an O vacancy with added H near the interface of monoclinic HfO<sub>2</sub>(001) on amorphous SiO<sub>2</sub> (0.2 Å from interface 1 in m-HfO<sub>2</sub>) was studied in r2SCAN (remark: one site in one model; a metastable level in HSE06; the passivant doesn't stay bonded at the defect; includes a wider rearrangement of the stack; its depth differs with its charge; the same calculation in HSE06 missed its lab check), where its transition level above valence band of monoclinic HfO2 (+3/+2) equals 3.87 eV.